SiGe (No. 115) | HSE | computed largest gap near EF: 0.928 eV | computed occupied-unoccupied gap: 0.928 eV [measured: Si0.5Ge0.5 (alloy, amorphous): optical gap 1.43 eV (film, hydrogenated a-Si,Ge:H, about 50 at.% Ge, magnetron sputtered, Tauc plot)]